DFT results

We ran rev-vdW-DF2//r2SCAN+rVV10 on a restructured, hydroxylated tetragonal-phase SrTiO3(001) slab, SrO-terminated, with OH bridging pairs of Sr and lattice OH, with 0.8 HF per square nanometre adsorbed (cell area 1.21 nm²) (remark: a rebuilt layer, which a real surface needn't reach) and found that its shift of the vacuum level from the unmodified surface (against the potential deep in the slab) is 0.08 eV.